First-principles data

- GaN(10-10), with one NH2 on each top Ga and one H on each top N, band of the Hf-Cl stretch of Cl bonded to Hf (one mode per cell) at the reacting site after the step N-H* + HfCl4 → N-HfCl3* + HCl, 1.0 nm² cell: r2SCAN+rVV10 (remark: the product may have lower forms) harmonic wavenumber 370 cm-1, harmonic wavenumber with D in place of H 369 cm-1
- 2H-WS2 in P63/mmc, N on S's site next to Ta on W's site, 2H polytype, at the measured lattice, charge -1, Cs symmetry, local vibrational mode: the 2nd highest of 4, mainly a stretch of Ta-N: GGA-PBEsol harmonic wavenumber 597 cm-1
- otherwise hydrogen-covered silicon (111) face, gain peak (mostly the symmetric Si-H stretch of SiH3 bonded to Si) in the infrared difference spectrum (after less before, reacting groups only, field normal to the surface, 20 cm-1 line width) of the step Si2H6(g) → Si2H5* + H* (at two neighbouring top atoms (bare Si and bare Si)), 1.2 nm² cell: r2SCAN+rVV10 (remark: the product may have lower forms) harmonic wavenumber 2200 cm-1
- HfO2 in Pca21, La on Hf's site next to N on O's site, charge +1, at a 3-fold site of O, C1 symmetry, local vibrational mode: the only one, mainly a stretch of O-N: RPBE at r2SCAN's lattice (remark: its lab check passed, but had no case like this) harmonic wavenumber 984 cm-1
- OH-terminated amorphous InGaZnO4 (6.9 OH nm⁻²), band of the bend of OH bonded to Ga and In (the 4th highest in wavenumber of 5 such; one mode per cell) at the reacting site after the step O-SiH2(NEt2)* + H2O → O-SiH2(OH)* + HNEt2 (earlier: SiH2(NEt2)2 binds at O-H and loses NEt2 as HNEt2), 1.2 nm² cell: rev-vdW-DF2 (remark: such values missed their lab check in r2SCAN+rVV10; one small patch, and a learned potential made the glass; the product may have lower forms) harmonic wavenumber 801 cm-1
- 4H-silicon carbide in P6_3mc, #186, C(i)-O(i) pair, 4H polytype, charge -2, C1 symmetry, local vibrational mode: the highest of 4 found about its light atoms: r²SCAN harmonic wavenumber 1339 cm-1, harmonic wavenumber (¹³C in place of ¹²C at the defect's C) 1313 cm-1, harmonic wavenumber (¹³C in place of ¹²C at a C 1.47 Å from the defect's C) 1318 cm-1
- α-cristobalite SiO2(101) slab bearing 4.9 single silanols (≡Si-OH) per square nanometer of surface, band of the rock of CH3 bonded to Si (the 3rd highest in wavenumber of 3 such; one mode per cell) at the reacting site before the step O-SiMe3* + Al2Me6 → O-Al2Me5* + SiMe4 (earlier: SiMe3(NMe2) binds at O-H and loses NMe2 as HNMe2), 1.6 nm² cell: rev-vdW-DF2 (remark: such values missed their lab check in r2SCAN+rVV10) harmonic wavenumber 658 cm-1
- β-Si3N4(0001) with 6.0 NH2/nm² and 6.0 NH/nm², gain peak (mostly the bend of NH bonded to two Si) in the infrared difference spectrum (after less before, reacting groups only, field normal to the surface, 20 cm-1 line width) of the step N-H* + N-HfCl3* → (N)2HfCl2* + HCl (earlier: HfCl4 binds at N-H and loses Cl as HCl), 1.5 nm² cell: r2SCAN+rVV10 (remark: such values missed their lab check in r2SCAN+rVV10; the product may have lower forms) harmonic wavenumber 1193 cm-1
- Ir(111) with no preadsorbed species, gain peak (mostly the umbrella of CH3 bonded to Si) in the infrared difference spectrum (after less before, reacting groups only, field normal to the surface, 20 cm-1 line width) of the step SiMe3* → SiMe2* + Me* (earlier: SiMe3(NMe2) dissociates at its bond to NMe2), 1.0 nm² cell: r2SCAN+rVV10 (remark: such values missed their lab check in r2SCAN+rVV10; the product may have lower forms) harmonic wavenumber 1244 cm-1
- bare Ge(100), with buckled dimers (p(2×2)), band of the skeletal bend at N bonded to two C, Ge and Hf (mixed with the skeletal bend at Ge bonded to three Ge and N; skeletal bend at CH2 bonded to C and N; the 3rd highest in wavenumber of 3 such; one mode per cell) at the reacting site after the step Hf(NEtMe)4 → Hf(NEtMe)3* + NEtMe*, 1.3 nm² cell: r2SCAN+rVV10 (remark: the product may have lower forms) harmonic wavenumber 399 cm-1, harmonic wavenumber with D in place of H 351 cm-1
- Au(111) with no preadsorbed species, band of the rock of CH3 bonded to Si (mixed with the antisymmetric Si-C stretch of CH3 bonded to Si; the 3rd highest in wavenumber of 3 such; 2 modes per cell) at the reacting site after the step SiMe3(NMe2) → SiMe3* + NMe2*, 1.2 nm² cell: r2SCAN+rVV10 (remark: such values missed their lab check in r2SCAN+rVV10; the real surface's full reconstruction is left out; the product may have lower forms) harmonic wavenumber (intensity-weighted mean) 674 cm-1, harmonic wavenumber with D in place of H 516 cm-1
- A-lanthana, N(O)-Zr(La) pair, charge 0, at a 4-fold site of O, C3v symmetry, local vibrational mode: the 2nd highest of 2, mostly of atoms other than the defect's N: PBEsol at r2SCAN's lattice (remark: its lab check passed, but had no case like this; may lie within the host's longitudinal optical band) harmonic wavenumber 554 cm-1
- AlN(10-10) with 1 ML OH atop surface Al and 1 ML H atop surface N (one per site), band of the O-H stretch of weakly hydrogen-bonded OH bonded to Al (one mode per cell) at the reacting site after the step O-H* + SiMe3(NMe2) → O-SiMe3* + HNMe2, 0.9 nm² cell: rev-vdW-DF2 (remark: the product may have lower forms) harmonic wavenumber 3686 cm-1
- OH-terminated α-Al2O3(0001) with 15.3 bridging OH nm⁻², band of the symmetric C-H stretch of CH2 bonded to two C (one mode per cell) at the reacting site after the step O-H* + Si(nPr)Cl3 → O-Si(nPr)Cl2* + HCl, 1.4 nm² cell: r2SCAN+rVV10 (remark: such values missed their lab check in r2SCAN+rVV10; the product may have lower forms) harmonic wavenumber 3023 cm-1, anharmonic wavenumber (Morse estimate) 2895 cm-1, harmonic wavenumber with D in place of H 2203 cm-1
- bare Mo(110), band of the C-H stretch of CH3 bonded to three Mo (one mode per cell) at the reacting site after the step GaMe3 → GaMe2* + Me*, 1.1 nm² cell: GGA-PBEsol (remark: such values missed their lab check in r2SCAN+rVV10; the product may have lower forms) harmonic wavenumber 2685 cm-1
- ZrSiO4 in I41/amd, vacancy of O next to interstitial H, charge -3, C1 symmetry, local vibrational mode: the highest of 3, mainly a stretch of Zr-H: r²SCAN harmonic wavenumber 1656 cm-1, harmonic wavenumber (D in place of the defect's H) 1181 cm-1